{"compound": "CaMgGa2Al", "space_group": "I-4m2", "method": "r2SCAN+rVV10", "density of states within about 0.2 eV of the Fermi level [states/eV per atom]": 0.217}
{"compound": "triclinic Na6Np2O7N", "space_group": "P1", "system": "pair in the far arrangement", "method": "r²SCAN", "net spin moment of the cell [μB]": 6, "largest spin moment on one atom [μB]": 1.999}
{"compound": "orthorhombic Ga3Al3As4Sb2", "space_group": "Pmm2", "method": "r²SCAN", "lattice constant a [Å]": 4.130, "lattice constant b [Å]": 4.131, "lattice constant c [Å]": 17.47}
{"compound": "tetragonal LaNiSiN", "space_group": "P4/nmm", "system": "neutral vacancy on the nickel sublattice, vs. pure elements, 32 atoms/cell", "method": "r2SCAN+rVV10", "formation energy [eV]": 2.20}
{"compound": "HfTi3O8", "space_group": "Immm", "system": "neutral O vacancy (site 2 of 3), 36-atom cell", "method": "r²SCAN", "mean outward shift of the defect site's first shell of neighbours [Å]": 0.328, "largest shift of a host atom [Å]": 0.390}
{"compound": "MgCu2P2O8", "space_group": "P1", "system": "As substituting for P (site 2 of 2), 1 in 8", "method": "PBEsol", "net spin moment of the cell [μB]": 0.000, "largest spin moment on one atom [μB]": 0.601}
{"compound": "ZrAuGa", "system": "film, in (110) orientation,, ≈13-Å-thick layer", "method": "r²SCAN", "work function [eV]": 4.04}
{"compound": "tetragonal ScCo4Al3", "space_group": "P4/mmm", "method": "PBEsol+DMFT", "largest lasting moment of a d shell in the paramagnet [μB]": 0.130, "largest instantaneous moment of a d shell [μB]": 1.350}
{"compound": "cubic TiAu2Al", "space_group": "Fm-3m", "method": "HSE06", "density of states within about 0.2 eV of the Fermi level [states/eV per atom]": 0.351, "mean Fermi velocity [10⁵ m/s]": 5.913}
{"compound": "orthorhombic Sc3Se", "space_group": "Cmcm", "system": "(001) surface plane, thickness t = 16.9 Å", "method": "vdW-DF3-opt2", "remark": "doubtful: it includes the strain energy of another functional's geometry", "surface energy [J/m²]": 1.57}
{"compound": "orthorhombic Si4C3Ge", "space_group": "Pmn21", "system": "(100) surface plane, thickness t = 8.0 Å", "method": "r²SCAN", "ionization energy [eV]": 4.96}
{"compound": "MgSiO3 ilmenite", "system": "bromine dopant on an oxygen site, dopant: Br, 16.7%", "method": "LDA", "net spin moment of the cell [μB]": 0.980, "largest spin moment on one atom [μB]": 0.080}